A substitutional molybdenum impurity in diamond cubic silicon (q = -1, 1 unpaired spin, defect density 1e20 cm⁻³, without phonon-carrier scattering) was studied in HSE06 (partly with r²SCAN force constants) + T-matrix and Boltzmann transport (remark: the same calculation in r2SCAN missed its lab check on dopants that give free carriers; leaves out scattering by the defect's spin or reorientation; from a small supercell, whose images affect the defect strongly; the force constants are rough), where its phononic thermal conductivity kph at 200 K equals 109 W/m-K, its phononic thermal conductivity kph at 400 K equals 60.9 W/m-K and its phononic thermal conductivity kph at 600 K equals 43.5 W/m-K.